Computed values

formula & case & method & remark & result \\
\hline
Ru (0001), bare & reaction Ru(dmbd)(CO)3 → C9H9O3Ru* + H* (by C-H scission; Ru(dmbd)(CO)3 = tricarbonyl(2,3-dimethylbutadiene)ruthenium) at a full inhibitor layer of (dimethylamino)trimethylsilane (bound by SiMe3(NMe2) → SiC5H14N* + ½ H2; 1.9 per nm²), 1.57 nm² surface unit cell & r²SCAN+rVV10 & not checked against measurements; the inhibitors move aside, over an unknown barrier & energy of the transition state with respect to the separated reactants 0.60 eV; activation barrier from the adsorbed state 1.16 eV; transition-state energy difference between the inhibited and uninhibited surfaces (inhibited − uninhibited, each at its best site) 4.46 eV; ΔE, separated reactants → adsorbed products -0.30 eV \\
clean (100) surface of TiN & reaction Mo(NtBu)2(NMe2)2 → Mo(NtBu)2(NMe2)* + NMe2* (Mo(NtBu)2(NMe2)2 = bis(tert-butylimido)bis(dimethylamido)molybdenum) at a full inhibitor layer of aniline (bound by aniline → C6H6N* + ½ H2; 4.5 per nm²), 1.78 nm² surface unit cell & r²SCAN+rVV10 & not checked against measurements; from a constrained structure, not a true saddle & energy of the transition state with respect to the separated reactants 4.81 eV; transition-state energy difference between the inhibited and uninhibited surfaces (inhibited − uninhibited, each at its best site) 7.83 eV \\
Cu (111), bare & reaction MoO2Cl2 → MoO2Cl* + Cl* at a full inhibitor layer of butanethiol (bound by BuSH → C4H9S* + ½ H2; 6.1 per nm²), less one molecule per cell,, 1.48 nm² surface unit cell & optB88-vdW//r²SCAN+rVV10 & not checked against measurements; from a constrained structure, not a true saddle; the inhibitors move aside, over an unknown barrier; the top may be a constrained point on the way into the layer & energy of the transition state with respect to the separated reactants -0.75 eV; transition-state energy difference between the inhibited and uninhibited surfaces (inhibited − uninhibited, each at its best site) 0.05 eV \\
methylated amorphous SiO2 with 2.8 Si-CH3/nm² and 1.4 OH/nm² (model of SiOCH) & reaction O-H* + RuCp2 → O-Ru(C5H5)* + CpH (RuCp2 = bis(cyclopentadienyl)ruthenium) at a full inhibitor layer of (dimethylamino)trimethylsilane (bound by SiMe3(NMe2) + H* → SiC3H9* + C2H7N; 0.7 per nm²), 1.45 nm² surface unit cell & rev-vdW-DF2//r²SCAN+rVV10 & not checked against measurements; one patch of a glass that a learned potential made; the slab may have a lower form & energy of the transition state with respect to the separated reactants 1.93 eV; activation barrier from the adsorbed state 2.48 eV; transition-state energy difference between the inhibited and uninhibited surfaces (inhibited − uninhibited, each at its best site) 0.56 eV; ΔE, separated reactants → adsorbed products 1.09 eV; reaction energy including product desorption, relative to the separated reactants 2.57 eV \\
silicon-rich hydrogenated amorphous silicon nitride (SiN:H) with 13% H (modelled as Si52N56H16) & reaction Si-N + H2 → Si-H + H-N of one molecule with one Si-N bond, at one 1.75 Å bond picked as typical, with the attacked Si bonded to 4 N, and the leaving N to 3 Si at angles of 125° and 127° to the bond & PBE0-D3(BJ) on r²SCAN+rVV10 geometries & barely checked against measurements; the glass is a bond-switching model; other bonds change too; probably about 0.2 eV too low, to judge by coupled cluster on molecules; the highest of 2 saddles; a higher saddle may lie on the way & transition-state energy relative to the gas-phase molecule and pristine glass 2.57 eV; activation energy relative to the molecule's lowest-energy state next to the bond 2.76 eV \\
Pt (111), bare & reaction [C2H5O]* + Ru(tmm)(CO)3 → [C2H5O]Ru(tmm)(CO)2* + CO (Ru(tmm)(CO)3 = tricarbonyl(trimethylenemethane)ruthenium) at a full inhibitor layer of ethanol (bound by EtOH → C2H5O* + ½ H2; 4.2 per nm²), less one molecule per cell,, 1.67 nm² surface unit cell & r²SCAN+rVV10 & not checked against measurements & energy of the transition state with respect to the separated reactants 0.93 eV; activation barrier from the adsorbed state 1.71 eV; ΔE, separated reactants → adsorbed products 0.51 eV; reaction energy including product desorption, relative to the separated reactants 0.67 eV \\
SiOₓ glass (x = 1.5, simulated as Si44O66) & reaction Si-Si + NH3 → Si-NH2 + H-Si of one molecule with one Si-Si bond, at one 2.34 Å bond picked as typical, with the attacked Si bonded to 2 O and 2 Si, and the leaving Si to 4 Si at angles of 96°, 97° and 104° to the bond & r²SCAN on r²SCAN+rVV10 geometries & barely checked against measurements; the glass is a bond-switching model; probably about 0.2 eV too low, to judge by coupled cluster on molecules; the highest of 2 saddles & transition-state energy relative to the gas-phase molecule and pristine glass 2.82 eV \\
amorphous Si3N4 with surface densities of 4.3 NH2 and 4.3 NH per nm² & reaction [C4H7O2]* + HfCl4 → Cl* + [C4H7O2]HfCl3 at a full inhibitor layer of butanoic acid (bound by nPrCOOH + NH2* → C4H7O2* + NH3; 4.3 per nm²), 1.16 nm² surface unit cell & rev-vdW-DF2//r²SCAN+rVV10 & not checked against measurements; a higher saddle may lie on the way; an unconfirmed saddle; its edge-sharing tetrahedra may be unusually reactive; one patch of a glass that a learned potential made; the slab has a lower form & energy of the transition state with respect to the separated reactants 1.94 eV; activation barrier from the adsorbed state 2.82 eV \\
a-HfO2 with a surface OH coverage of 6.7 per nm² & reaction [I]* + HfCp(NMe2)3 → NMe2* + [I]Hf(C5H5)(NMe2)2 (HfCp(NMe2)3 = (cyclopentadienyl)tris(dimethylamido)hafnium) at a full inhibitor layer of iodoethane (bound by EtI → C2H5* + I*; 1.7 per nm²), less one molecule per cell,, 1.19 nm² surface unit cell & HSE06-D3(BJ)//r²SCAN+rVV10 & not checked against measurements; one patch of a glass that a learned potential made & energy of the transition state with respect to the separated reactants 0.23 eV; activation barrier from the adsorbed state 1.86 eV \\
borophosphosilicate glass with three B and two P to 14 Si (modelled as Si28B6P4O75) & reaction B-O + HF → B-F + H-O of one molecule with one B-O bond, at one 1.35 Å bond picked for a low product, with the attacked B bonded to 3 O, and the leaving O to 1 B and 1 Si at an angle of 134° to the bond & rev-vdW-DF2 on r²SCAN+rVV10 geometries & barely checked against measurements; the glass is a bond-switching model; probably about 0.2 eV too low, to judge by coupled cluster on molecules; the attacked bond doesn't fully break & transition-state energy relative to the gas-phase molecule and pristine glass 0.71 eV; activation energy relative to the molecule's lowest-energy state next to the bond 1.08 eV \\
Si2N2O in non-crystalline form & reaction Si-N + H2 → Si-H + H-N of one molecule with one Si-N bond, site-averaged over 3 representative bonds & r²SCAN on r²SCAN+rVV10 geometries & barely checked against measurements; a learned potential made the glass; probably about 0.2 eV too low, to judge by coupled cluster on molecules; at some sites the attacked bond doesn't fully break & transition-state energy relative to the gas-phase molecule and pristine glass 2.95 eV; activation energy relative to the molecule's lowest-energy state next to the bond 2.28 eV \\
hydroxylated (-111) surface of monoclinic ZrO2, with 4.5 bridging OH groups per nm² & reaction BuSH → SBu* + H* (by S-H scission; BuSH = butanethiol), 1.33 nm² surface unit cell & rev-vdW-DF2//r²SCAN+rVV10 & r2SCAN+rVV10 missed its lab check on barriers & energy of the transition state with respect to the separated reactants -0.82 eV \\
Cu2O(100) with 5.6 bridging OH per nm² (a model of copper's native oxide) & reaction O-H* + MoCl5 → O-MoCl4* + HCl at a full inhibitor layer of aniline (bound by aniline + OH* → C6H6N* + H2O; 4.2 per nm²), less one molecule per cell,, 1.43 nm² cell & r²SCAN+rVV10 & not checked against measurements; an unconfirmed saddle & energy of the transition state with respect to the separated reactants -0.86 eV; transition-state energy difference between the inhibited and uninhibited surfaces (inhibited − uninhibited, each at its best site) 1.38 eV \\
W (110), bare & reaction Hf(NMe2)4 → C8H23HfN4* + H* (by C-H scission; Hf(NMe2)4 = tetrakis(dimethylamido)hafnium) at a full inhibitor layer of (dimethylamino)trimethylsilane (bound by SiMe3(NMe2) → SiC5H14N* + ½ H2; 2.0 per nm²), less one molecule per cell,, 1.48 nm² surface unit cell & r²SCAN+rVV10 & not checked against measurements; an unconfirmed saddle & energy of the transition state with respect to the separated reactants -2.00 eV; activation barrier from the adsorbed state 0.35 eV; transition-state energy difference between the inhibited and uninhibited surfaces (inhibited − uninhibited, each at its best site) 1.62 eV \\
a-Al2O3 with a surface OH coverage of 7.2 per nm² & reaction O-H* + MoO2Cl2 → O-MoO2Cl* + HCl at a full inhibitor layer of isopropanol (bound by iPrOH + OH* → C3H7O* + H2O; 3.6 per nm²), 1.11 nm² surface unit cell & r²SCAN+rVV10 & not checked against measurements; one patch of a glass that a learned potential made; the slab has a lower form & energy of the transition state with respect to the separated reactants -0.03 eV; activation barrier from the adsorbed state 0.55 eV; ΔE, separated reactants → adsorbed products -0.14 eV; reaction energy including product desorption, relative to the separated reactants 0.00 eV \\
organosilicate glass (SiCOH) with CH3/Si = 1 (Si22C22O33H66 model) & reaction Si-CH3 + HF → Si-F + CH4 of one molecule with one Si-CH3 bond, at one 1.85 Å Si–C linkage selected for a low-energy saddle point, target Si bonded to 2 O and 2 C, leaving C to 3 H and 1 Si, with Si–C–X angles of 111°, 111° and 113° & r²SCAN+rVV10 & barely checked against measurements; the glass is a bond-switching model; probably about 0.2 eV too low, to judge by coupled cluster on molecules & transition-state energy relative to the gas-phase molecule and pristine glass 1.24 eV; activation energy relative to the molecule's lowest-energy state next to the bond 1.75 eV \\